First-principles data

formula, system, method, remark, minimum nonbonded Cl(ads)···F(surf) distance [angstrom], largest change in Si-Cl bond length on adsorption [angstrom]
"SiCl4/fluorinated rutile-TiO2(110) (F_t 5.2 nm⁻², F_br 5.2 nm⁻²)", "coverage 0.87 × 10¹⁴ cm⁻², molecular state", r2SCAN+rVV10, "the surface is metastable, as it has a lower form", 3.07, -0.003